With DFT-r2SCAN, we obtain for VFeCoGe in F-43m, no. 216 a reflectance (450 nm) of 61 %, a reflectance (550 nm) of 64 %, a reflectance (633 nm) of 64 % and a reflectance (650 nm) of 63 %.
With DFT-r2SCAN, we obtain for Sc2TiN3 in I4/mmm, no. 139 a reflectance (450 nm) of 25 %, a reflectance (550 nm) of 21 %, a reflectance (633 nm) of 12 % and a reflectance (650 nm) of 10 %.
Calculations on YMg2ZnSn2 in Pmc21, no. 26 with DFT-r2SCAN yield a reflectance (450 nm) of 63 %, a reflectance (550 nm) of 57 %, a reflectance (633 nm) of 56 % and a reflectance (650 nm) of 56 %.
Calculations on Ni8AlB2 in C2/m, no. 12 with DFT-r2SCAN yield a reflectance (450 nm) of 53 %, a reflectance (550 nm) of 58 %, a reflectance (633 nm) of 62 % and a reflectance (650 nm) of 63 %.
With DFT-r2SCAN, we obtain for RhPtGa2 in P4/mmm, no. 123 a reflectance (450 nm) of 47 %, a reflectance (550 nm) of 46 %, a reflectance (633 nm) of 49 % and a reflectance (650 nm) of 51 %.
Calculations on Sr2MnRhO6 in I4/m, no. 87 with r2SCAN+U yield a reflectance (450 nm) of 27 %, a reflectance (550 nm) of 28 %, a reflectance (633 nm) of 29 % and a reflectance (650 nm) of 28 %.
With DFT-r2SCAN, we obtain for ScZrCu4Al2 in P4/mmm, no. 123 a reflectance (450 nm) of 34 %, a reflectance (550 nm) of 43 %, a reflectance (633 nm) of 49 % and a reflectance (650 nm) of 50 %.
With DFT-r2SCAN, we obtain for La3MgPt8 in R3m, no. 160 a reflectance (450 nm) of 52 %, a reflectance (550 nm) of 55 %, a reflectance (633 nm) of 52 % and a reflectance (650 nm) of 52 %.
With DFT-r2SCAN, we obtain for MgHf6Rh5 in Immm, no. 71 a reflectance (450 nm) of 37 %, a reflectance (550 nm) of 47 %, a reflectance (633 nm) of 50 % and a reflectance (650 nm) of 52 %.
With DFT-r2SCAN, we obtain for Hf2InB in R-3m, no. 166 a reflectance (450 nm) of 47 %, a reflectance (550 nm) of 47 %, a reflectance (633 nm) of 46 % and a reflectance (650 nm) of 46 %.
With DFT-r2SCAN, we obtain for Ca2AgGa7 in P-4m2, no. 115 a reflectance (450 nm) of 62 %, a reflectance (550 nm) of 57 %, a reflectance (633 nm) of 59 % and a reflectance (650 nm) of 59 %.
With DFT-r2SCAN, we obtain for La2NSe in R-3m, no. 166 a reflectance (450 nm) of 24 %, a reflectance (550 nm) of 13 %, a reflectance (633 nm) of 8 % and a reflectance (650 nm) of 9 %.
With DFT-r2SCAN, we obtain for Sr2Au3Ga4Bi in P-4m2 a reflectance (450 nm) of 55 %, a reflectance (550 nm) of 56 %, a reflectance (633 nm) of 61 % and a reflectance (650 nm) of 61 %.
With DFT-r2SCAN, we obtain for Pd3Se2 in Cmcm a reflectance (450 nm) of 44 %, a reflectance (550 nm) of 58 %, a reflectance (633 nm) of 66 % and a reflectance (650 nm) of 68 %.
Calculations on IrPt2Ge4 in C2/m, no. 12 with DFT-r2SCAN yield a reflectance (450 nm) of 48 %, a reflectance (550 nm) of 52 %, a reflectance (633 nm) of 55 % and a reflectance (650 nm) of 55 %.
With DFT-r2SCAN, we obtain for Zr8ON2 in C2/m a reflectance (450 nm) of 50 %, a reflectance (550 nm) of 51 %, a reflectance (633 nm) of 51 % and a reflectance (650 nm) of 50 %.
With DFT-r2SCAN, we obtain for Pd4AuGa in Cmmm, no. 65 a reflectance (450 nm) of 51 %, a reflectance (550 nm) of 57 %, a reflectance (633 nm) of 63 % and a reflectance (650 nm) of 65 %.
With DFT-r2SCAN, we obtain for Y3HfZr2N6 in C2/m a reflectance (450 nm) of 6 %, a reflectance (550 nm) of 61 %, a reflectance (633 nm) of 82 % and a reflectance (650 nm) of 84 %.
Calculations on La2Zn3AlGe4 in P-4m2 with DFT-r2SCAN yield a reflectance (450 nm) of 59 %, a reflectance (550 nm) of 60 %, a reflectance (633 nm) of 60 % and a reflectance (650 nm) of 60 %.
With DFT-r2SCAN, we obtain for La2PdGa3 in P63/mmc a reflectance (450 nm) of 59 %, a reflectance (550 nm) of 62 %, a reflectance (633 nm) of 61 % and a reflectance (650 nm) of 60 %.
Calculations on CaLa4Mg2 in R-3m, no. 166 with DFT-r2SCAN yield a reflectance (450 nm) of 63 %, a reflectance (550 nm) of 68 %, a reflectance (633 nm) of 68 % and a reflectance (650 nm) of 68 %.
With DFT-r2SCAN, we obtain for InGa6Sn2 in C2/m, no. 12 a reflectance (450 nm) of 80 %, a reflectance (550 nm) of 79 %, a reflectance (633 nm) of 78 % and a reflectance (650 nm) of 78 %.
With DFT-r2SCAN, we obtain for Sr2ZrRh4Sb3 in P-4m2, no. 115 a reflectance (450 nm) of 49 %, a reflectance (550 nm) of 42 %, a reflectance (633 nm) of 45 % and a reflectance (650 nm) of 46 %.
Calculations on Ba2MgSn in Fm-3m, no. 225 with DFT-r2SCAN yield a reflectance (450 nm) of 60 %, a reflectance (550 nm) of 65 %, a reflectance (633 nm) of 54 % and a reflectance (650 nm) of 53 %.
With DFT-r2SCAN, we obtain for LiThPt2Ga2 in P-3m1 a reflectance (450 nm) of 42 %, a reflectance (550 nm) of 52 %, a reflectance (633 nm) of 59 % and a reflectance (650 nm) of 62 %.
With DFT-r2SCAN, we obtain for Ba3Mg4In2 in C2/m, no. 12 a reflectance (450 nm) of 51 %, a reflectance (550 nm) of 48 %, a reflectance (633 nm) of 55 % and a reflectance (650 nm) of 56 %.
Calculations on YRhGa5 in P4/mmm, no. 123 with DFT-r2SCAN yield a reflectance (450 nm) of 56 %, a reflectance (550 nm) of 58 %, a reflectance (633 nm) of 58 % and a reflectance (650 nm) of 57 %.
With DFT-r2SCAN, we obtain for Ag2Au2Ga3 in C2/m, no. 12 a reflectance (450 nm) of 67 %, a reflectance (550 nm) of 69 %, a reflectance (633 nm) of 68 % and a reflectance (650 nm) of 69 %.
Calculations on PdPt2Te4 in C2/m, no. 12 with DFT-r2SCAN yield a reflectance (450 nm) of 51 %, a reflectance (550 nm) of 62 %, a reflectance (633 nm) of 67 % and a reflectance (650 nm) of 67 %.
Calculations on Ba3Ir4Ge16 in I4/mmm, no. 139 with DFT-r2SCAN yield a reflectance (450 nm) of 49 %, a reflectance (550 nm) of 49 %, a reflectance (633 nm) of 50 % and a reflectance (650 nm) of 50 %.
Calculations on BaAu6Si2 in P4/mmm, no. 123 with DFT-r2SCAN yield a reflectance (450 nm) of 52 %, a reflectance (550 nm) of 46 %, a reflectance (633 nm) of 43 % and a reflectance (650 nm) of 43 %.
Calculations on ErZnGa in P63/mmc with DFT-r2SCAN yield a reflectance (450 nm) of 38 %, a reflectance (550 nm) of 47 %, a reflectance (633 nm) of 59 % and a reflectance (650 nm) of 60 %.